With r2SCAN on r2SCAN+rVV10 geometries, we obtain for a surface O atom (bonded to 2 Hf, and to Zr of the adsorbate; 0.1 Å above the adsorbate-free surface's top heavy atom) beside the adsorbed product of the step ZrCp(NMe2)3 → Zr(C5H5)(NMe2)2* + NMe2* on clean monoclinic HfO2(-111) surface (adsorbed at an areal density of 0.76/nm²) (remark: the product may have lower forms) an atoms-in-molecules (AIM) charge on O in the ground state of -1.26 e and a final-state partial charge on O from Bader analysis, including the charge of the core hole of -0.78 e.

Calculations on the reaction Si-O + NH3 → Si-NH2 + H-O of one molecule with one Si-O bond in low-density amorphous SiO2 network (single 1.63 Å bond picked for low TS energy, attacked Si 4-fold coordinated by O, leaving O 2-fold coordinated by Si, bond angle at that O 125°) with r2SCAN+rVV10 (remark: the glass is a bond-switching model) yield a calculated zone-centre energy gap of the cell prior to the molecule's arrival of 6.31 eV, a calculated Γ-point electronic gap of the cell in the initial state (molecule in place, not yet reacted) of 5.61 eV, a calculated electronic gap of the cell at k = 0 in the transition state (TS) of 5.39 eV and a calculated product-state energy gap of the cell at the Gamma point of 5.59 eV.